With PBEsol on HSE06 geometries, we obtain for Ti on Ga's site in zinc-blende GaP [F-43m] (charge 0, spin 1/2, about D2 symmetry, nucleus: P with 4 Ga at 2.36 Å, 5.95 Å from the atom with the most spin, mean of 4 alike) (remark: another electronic state than HSE06's; the isotropic part lacks core polarization; in a test radical the isotropic part was over 25% off the all-electron value) an isotropic ³¹P hyperfine coupling a of -2.00 MHz and an axial ³¹P hyperfine coupling b (A∥ = a + 2b) of -0.58 MHz.